Calculated properties

We ran PBE on Ta2NbWO8 (space group P-1, No. 2) (remark: doubtful: the cell and its end members may not have kept one structure) and found that its energy of mixing from Nb3WO8 and Ta3WO8 in the C2/m structure is -7.270 meV/atom.